Relaxed structures from a DFT study of Mg at the Σ7 (321)[-111] symmetric tilt grain boundary in fcc Rh

They can include metastable forms and reference structures, such as a clean host or a free molecule. Learned potentials proposed many of the starting structures, and made any amorphous part.

A periodic cell (MgRh143), relaxed in r2SCAN with the first 24 atoms held:
144
Lattice="8.7772 -4.1051 0 2.1943 8.2103 0 0 0 24.8754" pbc="T T T"
Rh 4.859 -0.434 0.525
Rh 2.664 3.671 0.525
Rh 9.247 3.671 0.525
Rh 2.851 1.184 0.847
Rh 9.433 1.184 0.847
Rh 7.239 5.289 0.847
Rh 9.316 -1.677 1.377
Rh 7.122 2.428 1.377
Rh 4.928 6.534 1.377
Rh 0.515 -0.152 1.903
Rh 7.097 -0.152 1.903
Rh 4.903 3.953 1.903
Rh 3.806 -0.152 22.973
Rh 1.611 3.953 22.973
Rh 8.194 3.953 22.973
Rh 6.025 -1.676 23.498
Rh 3.831 2.429 23.498
Rh 10.413 2.429 23.498
Rh 8.336 -2.921 24.029
Rh 6.142 1.184 24.029
Rh 3.947 5.289 24.029
Rh 1.568 -0.434 24.351
Rh 8.15 -0.434 24.351
Rh 5.956 3.671 24.351
Rh 7.135 -2.769 2.419
Rh 4.939 1.332 2.424
Rh 2.747 5.437 2.423
Rh 4.929 -1.328 2.949
Rh 2.734 2.774 2.947
Rh 9.32 2.78 2.948
Rh 2.73 0.142 3.405
Rh 9.313 0.142 3.41
Rh 7.118 4.249 3.404
Rh 0.546 1.617 3.938
Rh 7.135 1.621 3.917
Rh 4.938 5.716 3.933
Rh 7.132 -1.025 4.442
Rh 4.939 3.077 4.445
Rh 2.75 7.182 4.44
Rh 4.939 0.435 4.967
Rh 2.745 4.539 4.968
Rh 9.327 4.529 4.954
Rh 4.942 -2.208 5.464
Rh 2.746 1.894 5.47
Rh 9.327 1.891 5.468
Rh 2.722 -0.746 5.945
Rh 9.31 -0.737 5.963
Rh 7.127 3.365 5.952
Rh 0.55 0.745 6.487
Rh 7.131 0.743 6.48
Rh 4.947 4.847 6.49
Rh 7.127 -1.9 6.957
Rh 4.942 2.203 6.978
Rh 2.746 6.323 6.969
Rh 4.923 -0.437 7.474
Rh 2.738 3.67 7.477
Rh 9.318 3.672 7.473
Rh 2.749 1.023 7.996
Rh 9.328 1.032 7.988
Rh 7.136 5.162 7.999
Rh 9.331 -1.621 8.501
Rh 7.125 2.516 8.501
Rh 4.934 6.6 8.508
Rh 0.558 -0.14 9.028
Rh 4.943 3.97 9.036
Mg 7.132 -0.135 9.071
Rh 7.137 -2.792 9.496
Rh 4.93 1.352 9.501
Rh 2.745 5.437 9.491
Rh 4.914 -1.34 10.037
Rh 9.308 2.749 10.017
Rh 2.72 2.787 10.02
Rh 2.775 0.158 10.535
Rh 7.164 4.263 10.536
Rh 9.373 0.162 10.561
Rh 0.543 1.681 11.052
Rh 7.141 1.702 11.095
Rh 4.933 5.782 11.069
Rh 7.026 -1.194 11.628
Rh 4.811 2.915 11.609
Rh 2.626 7.029 11.589
Rh 5.025 0.431 11.908
Rh 2.831 4.548 11.924
Rh 9.397 4.529 11.913
Rh 1.725 0.432 12.956
Rh 8.315 0.437 12.967
Rh 6.118 4.532 12.959
Rh 3.736 -1.187 13.283
Rh 1.538 2.916 13.279
Rh 8.129 2.927 13.308
Rh 6.044 -2.442 13.828
Rh 3.853 1.667 13.816
Rh 1.661 5.778 13.824
Rh 6.07 0.148 14.338
Rh 3.876 4.253 14.336
Rh 10.458 4.255 14.337
Rh 8.228 -1.334 14.866
Rh 6.032 2.769 14.866
Rh 3.841 6.877 14.863
Rh 1.657 1.325 15.382
Rh 8.242 1.325 15.391
Rh 6.045 5.432 15.383
Rh 3.854 -0.145 15.847
Rh 1.66 3.959 15.847
Rh 8.242 3.961 15.853
Rh 6.037 -1.616 16.377
Rh 3.842 2.489 16.372
Rh 10.428 2.49 16.376
Rh 8.229 -3.082 16.879
Rh 6.034 1.022 16.879
Rh 3.84 5.127 16.877
Rh 1.645 -0.437 17.403
Rh 8.227 -0.438 17.406
Rh 6.032 3.668 17.404
Rh 1.644 2.207 17.904
Rh 8.226 2.208 17.907
Rh 6.032 6.313 17.906
Rh 3.847 0.738 18.389
Rh 1.652 4.843 18.389
Rh 8.236 4.843 18.39
Rh 6.03 -0.742 18.927
Rh 3.836 3.362 18.924
Rh 10.419 3.362 18.926
Rh 8.233 -2.214 19.41
Rh 6.038 1.893 19.41
Rh 3.845 5.997 19.409
Rh 1.65 0.432 19.91
Rh 8.232 0.432 19.912
Rh 6.038 4.538 19.911
Rh 3.843 -1.027 20.435
Rh 1.648 3.078 20.434
Rh 8.232 3.078 20.435
Rh 6.034 -2.493 20.942
Rh 3.839 1.612 20.94
Rh 1.645 5.716 20.94
Rh 6.022 0.14 21.468
Rh 3.828 4.245 21.467
Rh 10.411 4.245 21.468
Rh 8.22 -1.332 21.93
Rh 6.025 2.774 21.929
Rh 3.83 6.879 21.929
Rh 1.65 1.331 22.451
Rh 8.232 1.331 22.45
Rh 6.038 5.437 22.451

A periodic cell (MgRh143), relaxed in r2SCAN with the first 24 atoms held:
144
Lattice="8.7772 -4.1051 0 2.1943 8.2103 0 0 0 24.8754" pbc="T T T"
Rh 4.859 -0.434 0.525
Rh 2.664 3.671 0.525
Rh 9.247 3.671 0.525
Rh 2.851 1.184 0.847
Rh 9.433 1.184 0.847
Rh 7.239 5.289 0.847
Rh 9.316 -1.677 1.377
Rh 7.122 2.428 1.377
Rh 4.928 6.534 1.377
Rh 0.515 -0.152 1.903
Rh 7.097 -0.152 1.903
Rh 4.903 3.953 1.903
Rh 3.806 -0.152 22.973
Rh 1.611 3.953 22.973
Rh 8.194 3.953 22.973
Rh 6.025 -1.676 23.498
Rh 3.831 2.429 23.498
Rh 10.413 2.429 23.498
Rh 8.336 -2.921 24.029
Rh 6.142 1.184 24.029
Rh 3.947 5.289 24.029
Rh 1.568 -0.434 24.351
Rh 8.15 -0.434 24.351
Rh 5.956 3.671 24.351
Rh 7.14 -2.771 2.42
Rh 4.946 1.335 2.421
Rh 2.753 5.439 2.423
Rh 4.935 -1.331 2.945
Rh 2.739 2.777 2.947
Rh 9.323 2.773 2.946
Rh 2.74 0.143 3.403
Rh 9.321 0.14 3.403
Rh 7.127 4.245 3.405
Rh 0.559 1.616 3.931
Rh 7.139 1.613 3.931
Rh 4.947 5.718 3.934
Rh 7.147 -1.025 4.442
Rh 4.949 3.078 4.441
Rh 2.759 7.188 4.443
Rh 4.954 0.436 4.959
Rh 2.759 4.539 4.966
Rh 9.341 4.543 4.957
Rh 9.344 1.899 5.448
Rh 4.956 -2.215 5.459
Rh 2.758 1.896 5.465
Rh 2.761 -0.74 5.944
Rh 9.337 -0.739 5.949
Rh 7.141 3.362 5.946
Rh 0.571 0.728 6.471
Rh 7.156 0.741 6.486
Rh 4.959 4.845 6.487
Rh 7.149 -1.891 6.965
Rh 4.953 2.21 6.969
Rh 2.757 6.311 6.966
Rh 4.941 -0.441 7.46
Rh 2.751 3.671 7.484
Rh 9.346 3.669 7.461
Rh 2.762 1.032 7.998
Rh 9.353 1.023 7.986
Rh 7.155 5.13 7.992
Rh 9.357 -1.611 8.496
Rh 7.165 2.484 8.502
Rh 4.97 6.609 8.492
Rh 0.584 -0.146 9.019
Rh 7.161 -0.144 9.02
Rh 4.974 3.963 9.032
Rh 7.177 -2.752 9.485
Rh 4.99 1.318 9.484
Rh 2.795 5.438 9.487
Rh 4.961 -1.329 10.005
Rh 2.781 2.773 10.004
Rh 9.334 2.812 9.975
Rh 2.798 0.162 10.535
Rh 7.182 4.264 10.539
Mg 9.374 0.168 10.65
Rh 0.562 1.626 11.026
Rh 4.978 5.801 11.04
Rh 7.166 1.695 11.058
Rh 7.024 -1.206 11.599
Rh 4.856 2.9 11.585
Rh 2.622 6.981 11.595
Rh 5.039 0.421 11.916
Rh 2.922 4.521 11.948
Rh 9.414 4.53 11.921
Rh 1.7 0.43 12.956
Rh 8.207 0.442 13.015
Rh 6.086 4.541 12.964
Rh 1.482 2.932 13.245
Rh 3.713 -1.177 13.281
Rh 8.096 2.928 13.294
Rh 6.025 -2.434 13.818
Rh 3.822 1.683 13.801
Rh 1.623 5.757 13.795
Rh 10.431 4.247 14.34
Rh 6.005 0.141 14.378
Rh 3.855 4.249 14.374
Rh 8.196 -1.339 14.874
Rh 6.005 2.769 14.867
Rh 3.807 6.873 14.859
Rh 1.626 1.332 15.372
Rh 8.211 1.333 15.404
Rh 6.023 5.438 15.383
Rh 1.632 3.962 15.842
Rh 3.817 -0.141 15.853
Rh 8.218 3.964 15.854
Rh 6.01 -1.619 16.387
Rh 3.815 2.489 16.376
Rh 10.402 2.487 16.372
Rh 8.206 -3.086 16.885
Rh 6.006 1.025 16.892
Rh 3.817 5.132 16.885
Rh 1.62 -0.435 17.401
Rh 8.205 -0.438 17.408
Rh 6.011 3.671 17.406
Rh 1.623 2.209 17.903
Rh 8.207 2.21 17.912
Rh 6.011 6.316 17.908
Rh 3.826 0.74 18.394
Rh 1.634 4.844 18.39
Rh 8.217 4.843 18.396
Rh 6.012 -0.742 18.93
Rh 3.819 3.363 18.925
Rh 10.401 3.361 18.927
Rh 8.219 -2.212 19.411
Rh 6.024 1.895 19.414
Rh 3.829 6 19.409
Rh 1.636 0.434 19.911
Rh 8.22 0.433 19.914
Rh 6.025 4.539 19.913
Rh 3.83 -1.027 20.438
Rh 1.637 3.078 20.435
Rh 8.219 3.078 20.44
Rh 6.024 -2.493 20.943
Rh 3.829 1.613 20.941
Rh 1.635 5.717 20.94
Rh 6.015 0.14 21.468
Rh 3.821 4.246 21.466
Rh 10.403 4.245 21.467
Rh 8.213 -1.332 21.931
Rh 6.018 2.774 21.932
Rh 3.824 6.879 21.931
Rh 1.645 1.331 22.451
Rh 8.228 1.331 22.453
Rh 6.033 5.437 22.452

A periodic cell (MgRh143), relaxed in r2SCAN with the first 24 atoms held:
144
Lattice="8.7772 -4.1051 0 2.1943 8.2103 0 0 0 24.8754" pbc="T T T"
Rh 4.859 -0.434 0.525
Rh 2.664 3.671 0.525
Rh 9.247 3.671 0.525
Rh 2.851 1.184 0.847
Rh 9.433 1.184 0.847
Rh 7.239 5.289 0.847
Rh 9.316 -1.677 1.377
Rh 7.122 2.428 1.377
Rh 4.928 6.534 1.377
Rh 0.515 -0.152 1.903
Rh 7.097 -0.152 1.903
Rh 4.903 3.953 1.903
Rh 3.806 -0.152 22.973
Rh 1.611 3.953 22.973
Rh 8.194 3.953 22.973
Rh 6.025 -1.676 23.498
Rh 3.831 2.429 23.498
Rh 10.413 2.429 23.498
Rh 8.336 -2.921 24.029
Rh 6.142 1.184 24.029
Rh 3.947 5.289 24.029
Rh 1.568 -0.434 24.351
Rh 8.15 -0.434 24.351
Rh 5.956 3.671 24.351
Rh 7.135 -2.77 2.418
Rh 4.94 1.336 2.42
Rh 2.746 5.44 2.422
Rh 4.925 -1.327 2.943
Rh 2.731 2.777 2.944
Rh 9.315 2.776 2.945
Rh 2.729 0.146 3.41
Rh 9.312 0.144 3.406
Rh 7.118 4.251 3.404
Rh 0.543 1.615 3.936
Rh 7.128 1.618 3.931
Rh 4.932 5.725 3.936
Rh 7.129 -1.022 4.436
Rh 4.934 3.084 4.438
Rh 2.741 7.188 4.441
Rh 4.935 0.44 4.961
Rh 2.742 4.546 4.962
Rh 9.323 4.545 4.958
Rh 4.934 -2.205 5.461
Rh 2.743 1.905 5.47
Rh 9.326 1.899 5.468
Rh 9.315 -0.734 5.948
Rh 7.12 3.371 5.94
Rh 2.732 -0.735 5.953
Rh 7.132 0.744 6.477
Rh 0.548 0.751 6.476
Rh 4.933 4.853 6.486
Rh 7.122 -1.886 6.962
Rh 4.932 2.217 6.967
Rh 2.732 6.325 6.976
Rh 4.926 -0.431 7.468
Rh 2.727 3.667 7.465
Rh 9.317 3.68 7.462
Rh 2.734 1.026 7.996
Rh 9.322 1.04 7.999
Rh 7.12 5.137 7.988
Rh 9.32 -1.603 8.506
Rh 7.104 2.496 8.48
Rh 4.918 6.598 8.511
Rh 0.554 -0.132 9.034
Rh 7.141 -0.13 9.017
Rh 4.928 3.972 9.024
Rh 7.138 -2.769 9.481
Rh 4.946 1.338 9.486
Rh 2.734 5.443 9.509
Rh 4.928 -1.319 10.001
Rh 2.728 2.778 10.01
Rh 9.278 2.807 9.971
Rh 2.766 0.146 10.526
Rh 7.146 4.266 10.518
Rh 9.369 0.184 10.554
Rh 0.55 1.687 11.07
Rh 7.146 1.68 11.061
Rh 4.952 5.775 11.06
Rh 7.029 -1.14 11.562
Rh 4.845 2.922 11.577
Mg 2.534 7.027 11.694
Rh 5.009 0.436 11.909
Rh 2.841 4.498 11.923
Rh 9.343 4.596 11.889
Rh 1.795 0.458 12.938
Rh 8.308 0.436 12.969
Rh 6.139 4.526 12.96
Rh 3.75 -1.2 13.284
Rh 1.536 2.921 13.318
Rh 8.169 2.92 13.3
Rh 6.055 -2.437 13.843
Rh 3.886 1.689 13.831
Rh 1.653 5.671 13.908
Rh 6.071 0.146 14.335
Rh 10.471 4.228 14.292
Rh 3.889 4.253 14.337
Rh 3.84 6.879 14.834
Rh 8.231 -1.344 14.87
Rh 6.049 2.764 14.861
Rh 1.661 1.314 15.389
Rh 8.241 1.311 15.402
Rh 6.051 5.428 15.385
Rh 3.857 -0.148 15.85
Rh 8.254 3.953 15.848
Rh 1.663 3.93 15.898
Rh 6.043 -1.621 16.379
Rh 3.855 2.486 16.38
Rh 10.436 2.487 16.376
Rh 8.237 -3.093 16.878
Rh 6.037 1.016 16.883
Rh 3.848 5.13 16.881
Rh 1.648 -0.444 17.404
Rh 8.23 -0.447 17.416
Rh 6.04 3.665 17.403
Rh 1.651 2.199 17.913
Rh 8.232 2.205 17.909
Rh 6.036 6.31 17.907
Rh 3.85 0.733 18.392
Rh 1.657 4.842 18.402
Rh 8.241 4.838 18.388
Rh 6.034 -0.748 18.928
Rh 3.843 3.361 18.928
Rh 10.424 3.359 18.93
Rh 8.237 -2.22 19.413
Rh 6.042 1.89 19.41
Rh 3.849 5.995 19.414
Rh 1.654 0.427 19.915
Rh 8.234 0.43 19.917
Rh 6.043 4.536 19.911
Rh 3.845 -1.029 20.437
Rh 1.652 3.074 20.437
Rh 8.234 3.076 20.436
Rh 6.036 -2.495 20.941
Rh 3.843 1.611 20.941
Rh 1.647 5.715 20.944
Rh 6.025 0.139 21.469
Rh 3.831 4.243 21.47
Rh 10.413 4.244 21.472
Rh 8.221 -1.333 21.93
Rh 6.026 2.773 21.93
Rh 3.832 6.875 21.933
Rh 1.651 1.33 22.451
Rh 8.233 1.331 22.452
Rh 6.039 5.435 22.451

A periodic cell (MgRh143), relaxed in r2SCAN with the first 24 atoms held:
144
Lattice="8.7772 -4.1051 0 2.1943 8.2103 0 0 0 24.8754" pbc="T T T"
Rh 4.859 -0.434 0.525
Rh 2.664 3.671 0.525
Rh 9.247 3.671 0.525
Rh 2.851 1.184 0.847
Rh 9.433 1.184 0.847
Rh 7.239 5.289 0.847
Rh 9.316 -1.677 1.377
Rh 7.122 2.428 1.377
Rh 4.928 6.534 1.377
Rh 0.515 -0.152 1.903
Rh 7.097 -0.152 1.903
Rh 4.903 3.953 1.903
Rh 3.806 -0.152 22.973
Rh 1.611 3.953 22.973
Rh 8.194 3.953 22.973
Rh 6.025 -1.676 23.498
Rh 3.831 2.429 23.498
Rh 10.413 2.429 23.498
Rh 8.336 -2.921 24.029
Rh 6.142 1.184 24.029
Rh 3.947 5.289 24.029
Rh 1.568 -0.434 24.351
Rh 8.15 -0.434 24.351
Rh 5.956 3.671 24.351
Rh 7.136 -2.774 2.422
Rh 4.942 1.332 2.424
Rh 2.747 5.435 2.428
Rh 4.929 -1.333 2.945
Rh 2.733 2.77 2.944
Rh 9.314 2.772 2.947
Rh 2.732 0.139 3.405
Rh 9.311 0.137 3.405
Rh 7.119 4.243 3.408
Rh 0.55 1.612 3.938
Rh 7.131 1.61 3.937
Rh 4.943 5.722 3.939
Rh 7.134 -1.03 4.439
Rh 4.939 3.075 4.442
Rh 2.745 7.183 4.439
Rh 2.748 4.542 4.942
Rh 4.94 0.432 4.967
Rh 9.33 4.532 4.962
Rh 4.947 -2.215 5.468
Rh 2.745 1.891 5.469
Rh 9.329 1.884 5.47
Rh 2.737 -0.756 5.945
Rh 9.322 -0.748 5.953
Rh 7.125 3.355 5.952
Rh 0.556 0.735 6.484
Rh 7.139 0.73 6.493
Rh 4.942 4.836 6.489
Rh 7.117 -1.909 6.967
Rh 4.925 2.203 6.979
Rh 2.74 6.305 6.973
Rh 4.934 -0.443 7.472
Rh 2.738 3.667 7.464
Rh 9.326 3.659 7.473
Rh 2.744 1.016 7.99
Rh 9.335 1.006 8.008
Rh 7.137 5.128 7.991
Rh 9.318 -1.619 8.502
Rh 7.133 2.479 8.502
Rh 4.935 6.586 8.501
Rh 7.157 -0.157 9.037
Rh 0.564 -0.13 9.025
Rh 4.952 3.95 9.005
Rh 7.139 -2.782 9.497
Rh 4.958 1.31 9.497
Rh 2.753 5.419 9.501
Rh 4.931 -1.334 10.01
Rh 9.321 2.764 10.006
Mg 2.735 2.725 10.083
Rh 2.756 0.094 10.546
Rh 7.159 4.242 10.536
Rh 9.356 0.149 10.566
Rh 4.956 5.726 11.045
Rh 0.523 1.634 11.063
Rh 7.14 1.669 11.056
Rh 7.007 -1.194 11.596
Rh 4.868 2.952 11.602
Rh 2.63 7.034 11.581
Rh 5.007 0.449 11.911
Rh 9.387 4.522 11.922
Rh 2.846 4.571 11.949
Rh 1.728 0.432 12.963
Rh 8.298 0.435 12.966
Rh 6.131 4.556 12.98
Rh 1.519 2.918 13.246
Rh 3.73 -1.178 13.282
Rh 8.108 2.918 13.287
Rh 6.05 -2.415 13.827
Rh 3.843 1.692 13.809
Rh 1.641 5.785 13.827
Rh 6.06 0.16 14.336
Rh 3.884 4.265 14.35
Rh 10.454 4.264 14.338
Rh 8.224 -1.323 14.867
Rh 6.025 2.78 14.869
Rh 3.83 6.883 14.861
Rh 1.652 1.344 15.376
Rh 8.234 1.338 15.386
Rh 6.043 5.449 15.392
Rh 3.848 -0.132 15.845
Rh 1.659 3.97 15.842
Rh 8.239 3.971 15.848
Rh 6.034 -1.604 16.378
Rh 3.837 2.495 16.375
Rh 10.422 2.499 16.376
Rh 8.226 -3.073 16.879
Rh 6.03 1.032 16.88
Rh 3.837 5.138 16.882
Rh 1.641 -0.427 17.402
Rh 8.225 -0.429 17.405
Rh 6.029 3.677 17.407
Rh 1.64 2.216 17.904
Rh 8.223 2.215 17.906
Rh 6.03 6.323 17.907
Rh 3.843 0.745 18.389
Rh 1.65 4.851 18.388
Rh 8.233 4.851 18.39
Rh 6.028 -0.735 18.927
Rh 3.833 3.369 18.926
Rh 10.416 3.369 18.926
Rh 8.231 -2.207 19.409
Rh 6.036 1.898 19.41
Rh 3.842 6.005 19.409
Rh 1.647 0.438 19.91
Rh 8.231 0.438 19.912
Rh 6.036 4.544 19.911
Rh 3.841 -1.022 20.436
Rh 1.647 3.082 20.434
Rh 8.23 3.083 20.434
Rh 6.032 -2.49 20.941
Rh 3.838 1.616 20.94
Rh 1.643 5.721 20.939
Rh 6.022 0.144 21.468
Rh 3.827 4.248 21.467
Rh 10.41 4.248 21.467
Rh 8.218 -1.329 21.93
Rh 6.024 2.777 21.929
Rh 3.829 6.882 21.929
Rh 1.649 1.333 22.451
Rh 8.232 1.334 22.451
Rh 6.037 5.438 22.451

A periodic cell (MgRh143), relaxed in r2SCAN with the first 24 atoms held:
144
Lattice="8.7772 -4.1051 0 2.1943 8.2103 0 0 0 24.8754" pbc="T T T"
Rh 4.859 -0.434 0.525
Rh 2.664 3.671 0.525
Rh 9.247 3.671 0.525
Rh 2.851 1.184 0.847
Rh 9.433 1.184 0.847
Rh 7.239 5.289 0.847
Rh 9.316 -1.677 1.377
Rh 7.122 2.428 1.377
Rh 4.928 6.534 1.377
Rh 0.515 -0.152 1.903
Rh 7.097 -0.152 1.903
Rh 4.903 3.953 1.903
Rh 3.806 -0.152 22.973
Rh 1.611 3.953 22.973
Rh 8.194 3.953 22.973
Rh 6.025 -1.676 23.498
Rh 3.831 2.429 23.498
Rh 10.413 2.429 23.498
Rh 8.336 -2.921 24.029
Rh 6.142 1.184 24.029
Rh 3.947 5.289 24.029
Rh 1.568 -0.434 24.351
Rh 8.15 -0.434 24.351
Rh 5.956 3.671 24.351
Rh 7.134 -2.771 2.422
Rh 4.938 1.336 2.422
Rh 2.745 5.44 2.421
Rh 4.924 -1.326 2.945
Rh 2.73 2.779 2.947
Rh 9.312 2.778 2.944
Rh 2.726 0.147 3.408
Rh 9.309 0.143 3.407
Rh 7.115 4.25 3.406
Rh 0.541 1.619 3.932
Rh 7.123 1.618 3.934
Rh 4.93 5.725 3.933
Rh 7.122 -1.021 4.438
Rh 4.93 3.085 4.439
Rh 2.737 7.193 4.436
Rh 4.93 0.442 4.965
Rh 9.319 4.55 4.964
Rh 2.739 4.553 4.965
Rh 4.929 -2.201 5.46
Rh 2.734 1.903 5.467
Rh 9.316 1.903 5.458
Rh 9.31 -0.727 5.932
Rh 7.114 3.37 5.946
Rh 2.724 -0.73 5.951
Rh 7.125 0.745 6.487
Rh 0.538 0.751 6.488
Rh 4.932 4.856 6.483
Rh 7.116 -1.884 6.972
Rh 4.922 2.219 6.971
Rh 2.723 6.317 6.96
Rh 4.918 -0.427 7.471
Rh 2.724 3.682 7.469
Rh 9.309 3.685 7.463
Rh 2.716 1.042 8.003
Rh 9.307 1.035 7.988
Rh 7.095 5.135 7.983
Rh 9.298 -1.597 8.491
Rh 7.116 2.499 8.499
Rh 4.913 6.614 8.503
Rh 0.537 -0.125 9.02
Rh 7.133 -0.137 9.044
Rh 4.934 3.985 9.022
Rh 7.104 -2.767 9.486
Rh 4.926 1.341 9.494
Rh 2.731 5.454 9.492
Rh 4.91 -1.319 10
Rh 2.732 2.799 9.989
Rh 9.306 2.81 9.995
Rh 2.748 0.168 10.528
Rh 9.343 0.197 10.527
Rh 7.131 4.264 10.526
Mg 0.544 1.736 11.126
Rh 7.127 1.683 11.075
Rh 4.94 5.798 11.074
Rh 6.926 -1.197 11.626
Rh 4.802 2.937 11.596
Rh 2.615 7.063 11.602
Rh 4.983 0.463 11.913
Rh 9.36 4.517 11.907
Rh 2.812 4.562 11.896
Rh 8.337 0.389 12.945
Rh 1.776 0.429 12.975
Rh 6.133 4.52 12.962
Rh 3.771 -1.206 13.291
Rh 8.13 2.878 13.299
Rh 1.636 2.971 13.394
Rh 6.065 -2.453 13.835
Rh 3.877 1.667 13.842
Rh 1.669 5.76 13.83
Rh 6.091 0.131 14.328
Rh 10.485 4.247 14.325
Rh 3.896 4.251 14.336
Rh 8.256 -1.351 14.86
Rh 6.053 2.762 14.88
Rh 3.859 6.859 14.87
Rh 1.675 1.311 15.397
Rh 8.253 1.31 15.385
Rh 6.066 5.418 15.39
Rh 3.872 -0.159 15.852
Rh 8.263 3.945 15.853
Rh 1.674 3.953 15.889
Rh 6.059 -1.626 16.382
Rh 3.863 2.479 16.385
Rh 10.445 2.483 16.375
Rh 8.246 -3.094 16.878
Rh 6.05 1.008 16.88
Rh 3.859 5.121 16.882
Rh 1.66 -0.449 17.413
Rh 8.241 -0.449 17.408
Rh 6.049 3.658 17.411
Rh 1.657 2.198 17.921
Rh 8.24 2.197 17.907
Rh 6.047 6.304 17.91
Rh 3.859 0.729 18.393
Rh 1.665 4.837 18.393
Rh 8.249 4.834 18.392
Rh 6.043 -0.751 18.929
Rh 3.849 3.356 18.931
Rh 10.431 3.354 18.929
Rh 8.242 -2.222 19.414
Rh 6.049 1.885 19.412
Rh 3.856 5.989 19.415
Rh 1.658 0.426 19.915
Rh 8.243 0.427 19.913
Rh 6.048 4.532 19.915
Rh 3.851 -1.033 20.438
Rh 1.657 3.074 20.439
Rh 8.24 3.072 20.435
Rh 6.04 -2.498 20.942
Rh 3.847 1.606 20.943
Rh 1.651 5.713 20.944
Rh 6.029 0.136 21.469
Rh 3.834 4.242 21.471
Rh 10.416 4.241 21.47
Rh 8.223 -1.334 21.93
Rh 6.03 2.771 21.93
Rh 3.835 6.876 21.932
Rh 1.653 1.329 22.452
Rh 8.235 1.33 22.452
Rh 6.041 5.435 22.454

A periodic cell (MgRh143), relaxed in r2SCAN with the first 24 atoms held:
144
Lattice="8.7772 -4.1051 0 2.1943 8.2103 0 0 0 24.8754" pbc="T T T"
Rh 4.859 -0.434 0.525
Rh 2.664 3.671 0.525
Rh 9.247 3.671 0.525
Rh 2.851 1.184 0.847
Rh 9.433 1.184 0.847
Rh 7.239 5.289 0.847
Rh 9.316 -1.677 1.377
Rh 7.122 2.428 1.377
Rh 4.928 6.534 1.377
Rh 0.515 -0.152 1.903
Rh 7.097 -0.152 1.903
Rh 4.903 3.953 1.903
Rh 3.806 -0.152 22.973
Rh 1.611 3.953 22.973
Rh 8.194 3.953 22.973
Rh 6.025 -1.676 23.498
Rh 3.831 2.429 23.498
Rh 10.413 2.429 23.498
Rh 8.336 -2.921 24.029
Rh 6.142 1.184 24.029
Rh 3.947 5.289 24.029
Rh 1.568 -0.434 24.351
Rh 8.15 -0.434 24.351
Rh 5.956 3.671 24.351
Rh 7.135 -2.773 2.423
Rh 4.943 1.335 2.421
Rh 2.748 5.439 2.423
Rh 4.929 -1.332 2.946
Rh 2.734 2.777 2.944
Rh 9.315 2.774 2.945
Rh 2.736 0.146 3.411
Rh 9.316 0.143 3.411
Rh 7.121 4.246 3.409
Rh 0.55 1.615 3.934
Rh 7.132 1.616 3.931
Rh 4.939 5.72 3.939
Rh 7.136 -1.031 4.438
Rh 4.939 3.083 4.443
Rh 2.747 7.191 4.425
Rh 4.95 0.436 4.963
Rh 2.746 4.54 4.966
Rh 9.333 4.537 4.97
Rh 4.944 -2.213 5.47
Rh 2.748 1.881 5.455
Rh 9.331 1.895 5.467
Rh 2.743 -0.74 5.95
Rh 9.325 -0.738 5.947
Rh 7.13 3.363 5.953
Rh 0.559 0.742 6.493
Rh 7.123 0.734 6.473
Rh 4.938 4.85 6.501
Rh 7.138 -1.896 6.973
Rh 4.936 2.213 6.97
Rh 2.745 6.323 6.954
Rh 4.946 -0.427 7.469
Rh 2.743 3.657 7.464
Rh 9.337 3.659 7.482
Rh 2.743 1.025 7.997
Rh 9.306 1.02 8
Rh 7.134 5.129 8.003
Rh 9.338 -1.582 8.508
Rh 7.146 2.482 8.499
Rh 4.953 6.604 8.5
Rh 0.561 -0.123 9.038
Rh 7.146 -0.141 9.034
Rh 4.962 3.956 9.025
Rh 7.146 -2.77 9.499
Rh 4.949 1.334 9.488
Mg 2.759 5.441 9.456
Rh 4.941 -1.326 10.005
Rh 2.739 2.778 10.025
Rh 9.311 2.791 10.008
Rh 2.775 0.14 10.536
Rh 7.154 4.269 10.549
Rh 9.353 0.148 10.56
Rh 0.557 1.677 11.063
Rh 7.149 1.68 11.055
Rh 4.969 5.803 11.075
Rh 7.008 -1.199 11.611
Rh 4.834 2.922 11.578
Rh 2.632 7 11.617
Rh 5.019 0.435 11.911
Rh 2.855 4.531 11.918
Rh 9.411 4.53 11.916
Rh 1.726 0.435 12.958
Rh 8.296 0.432 12.964
Rh 6.105 4.534 12.974
Rh 3.736 -1.177 13.297
Rh 1.525 2.925 13.286
Rh 8.113 2.919 13.283
Rh 6.039 -2.437 13.817
Rh 3.842 1.678 13.812
Rh 1.647 5.769 13.81
Rh 6.056 0.148 14.336
Rh 10.45 4.252 14.339
Rh 3.867 4.259 14.351
Rh 8.217 -1.335 14.864
Rh 6.023 2.768 14.865
Rh 3.83 6.878 14.86
Rh 1.648 1.329 15.382
Rh 8.23 1.327 15.385
Rh 6.039 5.434 15.388
Rh 3.845 -0.141 15.849
Rh 1.651 3.96 15.848
Rh 8.237 3.961 15.847
Rh 6.03 -1.615 16.374
Rh 3.835 2.489 16.375
Rh 10.419 2.488 16.371
Rh 8.222 -3.082 16.879
Rh 6.027 1.023 16.879
Rh 3.833 5.129 16.879
Rh 1.638 -0.437 17.402
Rh 8.22 -0.437 17.404
Rh 6.027 3.668 17.404
Rh 1.638 2.208 17.906
Rh 8.221 2.208 17.905
Rh 6.026 6.314 17.907
Rh 3.841 0.738 18.389
Rh 1.647 4.844 18.389
Rh 8.23 4.843 18.389
Rh 6.025 -0.743 18.925
Rh 3.831 3.363 18.925
Rh 10.414 3.363 18.924
Rh 8.229 -2.212 19.409
Rh 6.034 1.892 19.409
Rh 3.84 5.999 19.409
Rh 1.646 0.433 19.91
Rh 8.229 0.433 19.91
Rh 6.035 4.538 19.91
Rh 3.839 -1.027 20.435
Rh 1.645 3.078 20.435
Rh 8.228 3.078 20.434
Rh 6.031 -2.493 20.94
Rh 3.837 1.612 20.94
Rh 1.642 5.718 20.94
Rh 6.021 0.14 21.467
Rh 3.826 4.245 21.467
Rh 10.409 4.245 21.466
Rh 8.218 -1.332 21.929
Rh 6.023 2.774 21.929
Rh 3.828 6.879 21.93
Rh 1.648 1.331 22.45
Rh 8.231 1.331 22.45
Rh 6.037 5.437 22.451
